First-principles data

Crystal  Space group  Theory  Result
zincblende Si0.5Ge0.5  No. 216  Tersoff (force field)  volume 21 Å³/atom
ordered ZnSe0.5S0.5  No. 31  DFT-PBEsol  theoretical band gap 1.5 eV